formula	space group	system	theory	remark	result
monoclinic AuAg2RbS2	C2/c	-	DFT-PBEsol	-	hole conductivity effective mass (directional harmonic mean) 0.479 m0
tetragonal Fe2RuSr3O9	P4/mmm	-	vdW-DF-cx	-	density of electronic states g(E) within roughly 0.4 eV on either side of the Fermi level 0.412 states/eV per atom; spin polarisation of the electronic states near the Fermi level -14.48 %; largest on-site spin moment 2.830 μB
RuCo2CuAl4	I4/mmm	-	DFT-r2SCAN	-	E_form -0.55 eV atom⁻¹
tetragonal AlGaIn2S4	I-4	-	DFT-r2SCAN	-	mean atomic volume 24.7 Å³ per atom
rhombohedral Sn3In2Ni3	R-3m	-	DFT-r2SCAN	doubtful: the k-mesh, or the interpolation on it, may be too coarse	average nearest-neighbor distance 2.791 Å; a-axis length 6.540 Å; lattice constant c 12.33 Å
monoclinic SrGe3Te4	Pm	-	r2SCAN-L	-	median of the energy distribution of optical transitions 2.481 eV
trigonal Re7V2	P-3m1	-	DFT-r2SCAN	-	a-axis length 4.337 Å; lattice constant c 7.959 Å; D_calc 18.00 g/cc; average nearest-neighbor distance 2.595 Å
cubic Ag3Pt	Pm-3m	[001], [110] shear strain component = +2.4%	DFT-r2SCAN	-	density of electronic states g(E) within roughly 0.2 eV on either side of the Fermi level 0.250 states/eV per atom; ⟨v_F⟩ 9.608 10⁵ m/s; E(ε) − E(0) 1.469 meV/atom; shear stress τ 1.298 GPa
trigonal BiSn4In4Sb3	P3m1	-	MS0	-	density of electronic states g(E) within roughly 0.4 eV on either side of the Fermi level 0.421 states/eV per atom
CaTiGe2O7	C2	-	r2SCANh	-	calculated E_g 4.62 eV
tetragonal TiZrSrBaO6	P4mm	-	SevenNet-0 (machine-learned potential)	-	mean atomic volume 14.0 Å³ per atom
CaMn2NbO6	P1	-	DFT-HSE06	-	calculated E_g 3.01 eV
trigonal Ga2Co2Se5	P-3m1	-	r2SCAN+rVV10	-	E_form -0.46 eV atom⁻¹
orthorhombic GaInNa2Se4	Amm2	-	DFT-PBEsol	-	E_form -0.74 eV atom⁻¹
HfW2N	P4/nmm	on the lattice of HfTa2N	DFT-PBEsol	-	elastic stiffness coefficient c33 362.9 GPa; elastic stiffness coefficient c44 102.4 GPa; ν_H 0.270; isotropic aggregate V_P 4.746 km/s; isotropic aggregate V_S 2.664 km/s; Debye characteristic temperature from elastic data 359.3 K
orthorhombic BiSc2Y2Te3	Cmmm	-	DFT-r2SCAN	-	E_form -1.30 eV atom⁻¹
monoclinic In8Al2P8BiSb	Pm	+2% equibiaxial strain in (010), other strain components zero	DFT-PBEsol	-	calculated E_g 0.00 eV
cubic Co2Ta	Fd-3m	under biaxial strain of +0.75% in the (001) plane	HISS	-	density of electronic states g(E) within roughly 0.2 eV on either side of the Fermi level 0.645 states/eV per atom; spin polarisation of the electronic states near the Fermi level -7.40 %; largest on-site spin moment 1.807 μB
tetragonal ZrLuN2	P4/mmm	-	PET-OMat-S (machine-learned potential)	-	bulk modulus B_0 207 GPa
orthorhombic CO2	Cmce	-	HISS	doubtful: it includes the strain energy of another functional's geometry	structural energy difference relative to the R-3c form -1.82 meV/atom
rhombohedral IrZnCl6	R-3	-	vdW-DF-C09	-	density of electronic states g(E) within roughly 0.2 eV on either side of the Fermi level 0.658 states/eV per atom
tetragonal Pt3MnLa2As4	P-4m2	non-spin-polarized	WC	-	density of electronic states g(E) within roughly 0.4 eV on either side of the Fermi level 0.704 states/eV per atom
Sn3S2Se4	P-3m1	P-3m1 order with 33% unlike pairs	HSEsol	-	calculated minimum direct energy gap 1.586 eV
orthorhombic SnIn2ZnP4	Pmm2	-	DFT-r2SCAN	-	calculated E_g 0.69 eV
CuPtNiGa	P4/nmm	on the lattice of PtAuNiGa	DFT-r2SCAN	-	calculated E_g 0.00 eV
rhombohedral In2Ga5P4Sb3	R3m	-	MACE-MPA-0 (machine-learned potential)	-	E_form -0.17 eV atom⁻¹
rhombohedral CoLa2MgO6	R-3	-	MS2	-	density of electronic states g(E) within roughly 0.2 eV on either side of the Fermi level 0.488 states/eV per atom; spin polarisation of the electronic states near the Fermi level -99.92 %; largest on-site spin moment 0.693 μB
monoclinic Nb2K3S11	C2/c	-	mTASK	doubtful	hole conductivity effective mass (directional harmonic mean) 8.700 m0
tetragonal Co8V3Ti	P-4m2	-	PET-OMat-S (machine-learned potential)	-	mean atomic volume 11.7 Å³ per atom
tetragonal GaCoRuTa	P-42m	-	DFT-PBEsol	-	mean atomic volume 13.6 Å³ per atom
tetragonal Mg4Rb2Cs2Sb3As	I4mm	-	DFT-HSE06	-	E_form -0.69 eV atom⁻¹
monoclinic SnNbS2Se2	C2/m	-	HSE06+D3(BJ)	-	calculated E_g 0.00 eV